Computed values

Crystal  Symmetry  Theory  Shear modulus (Hill average) [GPa]  Young's modulus (Hill average) [GPa]  Elastic constant C11 [GPa]  Elastic constant C12 [GPa]  Elastic constant C13 [GPa]  Elastic constant C33 [GPa]
ordered Mg₀.₅Cd₀.₂₅Zn₀.₂₅Se  P3m1, #156  PET-OMAD-S+D3(BJ) (machine-learned potential)  14.34  39.58  76.17  50.04  38.25  91.12